Calculated properties

When La2CuFeO6 in I4/m is calculated with r2SCAN+U, averaged at 300 K, the average effective mass of holes is 0.54 m0.
We ran r2SCAN, averaged at 300 K on SrGa4O7 in C2/c and found that its average effective mass of holes is 2.86 m0.